DFT results

Na5AgP6O18 (space group P1, #1); DD-r²SCANH with spin-orbit coupling; calculated bandgap 8.0 eV
HgZnBe2Te4 (space group P-4m2); DD-r²SCANH with spin-orbit coupling; calculated bandgap 1.6 eV
AgScS2 (space group R-3m); HSE06 hybrid DFT; calculated bandgap 2.5 eV
CaPd (space group Cmcm); DFT (PBEsol); calculated bandgap 0.0 eV
rhombohedral BaTiO3; HSE06 hybrid DFT; calculated bandgap 4.1 eV; vs experimental value: BaTiO3 (perovskite): band gap 3.2 eV (approximate, undoped)
FeCoP2 (space group Pmn21); r2SCAN meta-GGA; calculated bandgap 0.0 eV
cesium barium phosphide CsBaP (space group Pnma, #62); HSE06 hybrid DFT; calculated bandgap 2.0 eV
cesium vanadium nitride CsVN2 (space group Fd-3m, #227); HSE06 hybrid DFT; calculated bandgap 1.3 eV
Li5AgIn4Al2Te12 (space group I-4, #82); HSE06 hybrid DFT; calculated bandgap 2.2 eV
yttrium bismuth aluminum oxide Y3BiAl2O9 (space group P21/c, #14); HSE06 hybrid DFT; calculated bandgap 4.4 eV
magnesium ruthenium nitride MgRuN2 (space group Pna21, #33); HSE06 hybrid DFT; calculated bandgap 0.0 eV
lanthanum silver oxide LaAgO3 (space group R-3c, #167); r2SCAN meta-GGA; calculated bandgap 0.0 eV